Calculated properties

* Ti3Ir2PdAl3 (P-62m): r²SCAN lowest optical phonon at the zone centre (negative if imaginary) 96.32 cm⁻¹
* AlVO4 (F-43m), +2% biaxial strain in the (001) plane, other dimensions held: GGA-PBEsol lowest optical phonon at the zone centre (negative if imaginary) 105.1 cm⁻¹
* Ag$_{2}$NiAl$_{3}$ (P4/mmm): r²SCAN volume 14.6 Å³ per atom
* Ag$_{2}$CuRu (P4mm): HSE03 (remark: without LO-TO splitting) top optical phonon 211 cm⁻¹